Computed values

Crystal & Symmetry & System & Functional & Result \\
\hline
LiMgGa & P4/nmm & - & r2SCAN, for the best-conducting or the mean polarisation & lowest plasmon energy ħω_p (highest-conductivity or averaged polarization) 12.20 eV \\
Na2AlGeO3N & Pmn21 & - & HSE06 & atomic volume 12.8 A^3/atom \\
YAsO$_{3}$ & C2/c & - & HSE06 & calculated min. direct gap 4.53 eV; calculated E$_{g}$ (with SOC) 4.45 eV \\
V9ON8 & P-6m2 & - & r²SCAN & formation energy per atom -1.44 eV/atom \\
RhCuAl2 & Fm-3m & - & r²SCAN & bulk modulus 174 GPa \\
Ba2Pt2Ag & Immm & - & r²SCAN & formation energy per atom -0.69 eV/atom \\
β-ZrSi & Cmcm & spin-orbit: if heavy & phonons alone in r2SCAN, at 300 K & resistivity due to phonon scattering at 300 K, calculated with the r2SCAN functional and any correction for spin-orbit interaction 13.42 μΩ-cm; electron mean free path λ at 300 K (r2SCAN, with any SOC correction) 18.6 nm \\
HfSnTe3 & Fddd & - & r²SCAN & shear modulus 18 GPa; Young's modulus (Y) 43 GPa \\
MgPdF$_{6}$ & R$\bar{3}$ & temperature: 300 & r²SCAN & lattice thermal conductivity along the most conductive direction at 300 K (BTE, r2SCAN) 13.00 W/mK; κ$_{L}$ (avg., isotopically pure, 300 K, r2SCAN-BTE) 10.42 W/mK; relative weight of four-phonon processes in the scattering of heat-conducting phonons at 300 K (r2SCAN Boltzmann transport) 8.9 %; cutoff MFP giving half of the total lattice thermal conductivity at 300 K by the BTE with the r2SCAN meta-GGA 41.3 nm; lattice thermal conductivity along the a axis at 300 K from the Boltzmann transport equation with r2SCAN 9.01 W/mK; lattice contribution to the thermal conductivity along b at 300 K (Boltzmann transport, r2SCAN meta-GGA) 9.01 W/mK \\
PbHgO$_{3}$ & P6$_{3}$/mmc & - & r2SCAN with spin-orbit coupling & E$_{inv}$ (r2SCAN, negative for inverted bands) -0.64 eV \\
PON & P41 & - & r2SCAN, quasi-harmonic to first order & average linear CTE at 300 K (r2SCAN) 5.8 10⁻⁶/K; average linear thermal expansion coefficient from 300 to 1000 K calculated with r2SCAN 7.7 10⁻⁶/K; average Grüneisen parameter at 300 K (r2SCAN) 0.40; (∂P/∂T)_V at 300 K (r2SCAN) 0.74 MPa/K \\
Y3RuO6 & R-3 & - & r²SCAN & cutoff MFP giving half of the total lattice thermal conductivity at 300 K by the BTE with the r2SCAN meta-GGA 71.8 nm; relative weight of four-phonon processes in the scattering of heat-conducting phonons at 300 K (r2SCAN Boltzmann transport) 3.2 %; relative increase in r²SCAN κ$_{lat}$ at T = 300 K on removing phonon-isotope scattering 0.2 % \\
NiZnAl$_{4}$(101) surface & P4/mcc & non-spin-polarized & r²SCAN & surface energy 1.24 J/m² \\
RbSbS$_{2}$(010) surface & C2/c & - & r2SCAN+rVV10 & surface energy 0.24 J/m² \\
VWSi$_{4}$N$_{8}$ & Pmma & - & r²SCAN & shear modulus 78 GPa; Young's modulus (Y) 188 GPa \\
Tb$_{2}$GeH$_{3}$ & Cmcm & - & r²SCAN & line resistivity at 8 nm linewidth and 300 K (square cross-section, r2SCAN) 29.2 μΩ-cm \\
BaW6Br3Cl11 & R3 & temperature: 300 & Boltzmann equation in PET-MAD, on a structure that the potential relaxed and DFT didn't & fractional contribution of the wave-like channel to κ$_{ph}$ at T = 300 K from the BTE using a machine-learning potential (MLP) 31.75 %; four-phonon scattering fraction for heat-carrying phonons at 300 K (BTE, MLIP) 12.9 %; phonon mean free path at 50% cumulative lattice thermal conductivity at 300 K (BTE, machine-learning potential) 12.8 nm; κ$_{L}$ along a at 300 K (MLIP, BTE) 0.38 W/mK; MLIP-BTE κ$_{l}$ ∥ b at 300 K 0.38 W/mK; κ$_{L}$ along c at 300 K (MLIP-BTE) 0.28 W/mK \\
Li$_{4}$Cu$_{2}$Te$_{3}$ & P$\bar{3}$m1 & - & r2SCAN+D4 & shear modulus 23 GPa; Young's modulus (Y) 58 GPa \\
Ca$_{2}$V$_{2}$O$_{7}$ & P$\bar{1}$ & - & r²SCAN & atomic volume 13.1 A^3/atom \\
HfTi$_{2}$VCN$_{3}$ & P4/mmm & - & r²SCAN & maximum local magnetic moment 0.90 μ_B; net magnetization 0.00 T; absolute spin polarisation at the Fermi level 0.00 %; E(lowest non-FM order) − E(FM) -36 meV per magnetic atom \\
ordered BiOI$_{0.5}$Cl$_{0.5}$ & P4/nmm & - & r2SCAN+rVV10 & bulk modulus 46 GPa \\
CsCdAsTe$_{3}$ & Pmn2$_{1}$ & temperature: 300 & Boltzmann equation in PET-MAD, on a structure that the potential relaxed and DFT didn't & fractional contribution of the wave-like channel to κ$_{ph}$ at T = 300 K from the BTE using a machine-learning potential (MLP) 25.59 %; four-phonon scattering fraction for heat-carrying phonons at 300 K (BTE, MLIP) 11.8 %; phonon mean free path at 50% cumulative lattice thermal conductivity at 300 K (BTE, machine-learning potential) 23.2 nm; κ$_{L}$ along a at 300 K (MLIP, BTE) 0.37 W/mK; MLIP-BTE κ$_{l}$ ∥ b at 300 K 0.35 W/mK; κ$_{L}$ along c at 300 K (MLIP-BTE) 0.39 W/mK \\
Ca2BeN2 & I4/mmm & temperature: 300 & Boltzmann equation in r2SCAN & orientationally averaged κ$_{lat}$ at 300 K from r2SCAN 14.5 W/mK; minimum principal component of κ$_{ph}$(300 K) from the BTE at the r²SCAN level 12.33 W/mK; lattice thermal conductivity anisotropy ratio κ$_{max}$/κ$_{min}$ at 300 K (BTE, r2SCAN) 1.26; ⟨Γ/ω⟩ (phonon BTE, r2SCAN, 300 K) 1.22 %; wave-like tunneling fraction of the lattice thermal conductivity at 300 K from the Boltzmann transport equation with r2SCAN 1.22 % \\
CaPbSe$_{2}$ & P4/mmm & - & r2SCAN+rVV10 & atomic volume 27.6 A^3/atom \\